DFT results

1. trigonal Cd1 Hg1 Mg1 Te3 [P3m1, trigonal]: GGA-PBEsol (remark: doubtful: the gap is so narrow that the bands may be inverted) electron effective mass m* 0.03 m_e
2. monoclinic As5 B3 Ga1 In1 [Cm, monoclinic]: DFT-LDA (remark: doubtful: the gap is so narrow that the bands may be inverted) electron effective mass m* 0.35 m_e
3. tetragonal Ac1 N4 P1 Zn2 [I-42m, tetragonal]: r2SCAN meta-GGA electron effective mass m* 0.27 m_e
4. Ca2TiGeO6 [Fm-3m]: HSE06 hybrid DFT electron effective mass m* 1.36 m_e
5. PbHg4S4Se [R3m]: PBEsol+D3(BJ) (remark: doubtful: the gap is so narrow that the bands may be inverted) electron effective mass m* 0.06 m_e
6. tetragonal Cd4 Mg1 Se1 Te4 [I-4m2, tetragonal]: GGA-PBEsol electron effective mass m* 0.08 m_e
7. cubic P1 Rb3 Se4 [I-43m, cubic]: vdW-DF2 electron effective mass m* 0.37 m_e
8. orthorhombic Cs2 K2 Li1 Na3 Te4 [Fmm2, orthorhombic]: r2SCAN meta-GGA electron effective mass m* 0.26 m_e
9. tetragonal Cl5 F1 Fr2 Ga1 Na1 [I4mm, tetragonal]: GGA-PBEsol electron effective mass m* 0.44 m_e
10. rhombohedral Ba3 O6 Se1 [R-3, rhombohedral]: GGA-PBEsol electron effective mass m* 0.61 m_e
11. monoclinic Cr1 Ga1 Nb1 O8 V1 [Cm, monoclinic]: r2SCAN meta-GGA electron effective mass m* 1.63 m_e
12. trigonal Mg1 Pb3 S4 [P3m1, trigonal]: vdW-DF-cx electron effective mass m* 0.53 m_e
13. monoclinic Ca6 S1 Se5 [C2/m, monoclinic]: r2SCAN meta-GGA (remark: doubtful) electron effective mass m* 0.40 m_e
14. monoclinic Ba1 C4 Ca1 N4 S4 [C2, monoclinic]: GGA-PBEsol electron effective mass m* 1.52 m_e
15. orthorhombic Ag2 Ge1 S4 Si1 [Fmm2, orthorhombic]: r2SCAN meta-GGA electron effective mass m* 0.41 m_e
16. NaCaAsO4 [I-4]: r2SCAN meta-GGA electron effective mass m* 0.52 m_e
17. monoclinic Cd2 P1 Sb3 Si2 [C2, monoclinic]: GGA-PBEsol electron effective mass m* 0.06 m_e
18. rhombohedral Br2 Cs1 Tl1 [R-3m, rhombohedral]: DFT-LDA electron effective mass m* 0.44 m_e
19. HgZn4S5 [I-4m2]: GGA-PBEsol electron effective mass m* 0.14 m_e
20. rhombohedral Bi1 Sb2 Sc1 Te6 [R3m, rhombohedral]: SCAN+rVV10 electron effective mass m* 1.06 m_e
21. orthorhombic Hg1 Mg1 Te2 [Pmn21, orthorhombic]: GGA-PBEsol electron effective mass m* 0.07 m_e
22. rhombohedral Cl2 Fr1 K1 [R-3m, rhombohedral]: r2SCAN meta-GGA electron effective mass m* 0.41 m_e
23. tetragonal Be1 Ge1 N2 [I-42d, tetragonal]: TM (remark: doubtful) electron effective mass m* 0.37 m_e
24. Cs4KCuO2Te [P4/mmm]: r2SCAN meta-GGA electron effective mass m* 0.49 m_e
25. rhombohedral Ca1 Cl6 In2 Pb1 [R3, rhombohedral]: GGA-PBEsol electron effective mass m* 1.54 m_e
26. Pb2HfZrO6 [R3]: optB88-vdW electron effective mass m* 0.94 m_e
27. rhombohedral Hg1 Mg2 S4 Zn1 [R3m, rhombohedral]: r2SCAN meta-GGA electron effective mass m* 0.20 m_e
28. hexagonal Na1 O2 Ta1 [P63/mmc, hexagonal]: r²SCAN+D3(BJ) electron effective mass m* 1.15 m_e
29. triclinic Cd1 Ga1 K1 Te3 [P1, triclinic]: GGA-PBEsol (remark: doubtful: the gap is so narrow that the bands may be inverted) electron effective mass m* 0.18 m_e
30. trigonal Al3 Ga2 In1 Sb6 [P3m1, trigonal]: r2SCAN meta-GGA electron effective mass m* 0.06 m_e
31. monoclinic Ag1 S1 Sc1 Se1 [Cm, monoclinic]: GGA-PBEsol electron effective mass m* 0.40 m_e
32. orthorhombic Mg2 S1 Te3 Zn2 [Pmm2, orthorhombic]: r2SCAN meta-GGA electron effective mass m* 0.19 m_e